crystal & symmetry & method & result \\
\hline
ScCuZn11 & No. 12 & r2SCAN & average Sc Bader charge 1.53 e; average Cu Bader charge -0.33 e; average Zn Bader charge -0.11 e \\
La8Sb3PTe4 & No. 166 & r²SCAN+rVV10 & average La Bader charge 1.57 e; average Sb Bader charge -1.70 e; average P Bader charge -1.90 e; average Te Bader charge -1.38 e \\
palladinite (palladium(II) oxide) & - & r2SCAN & average Pd Bader charge 0.90 e; average O Bader charge -0.90 e \\
V2PdPt & No. 65 & r2SCAN & average V Bader charge 1.04 e; average Pd Bader charge -0.83 e; average Pt Bader charge -1.26 e \\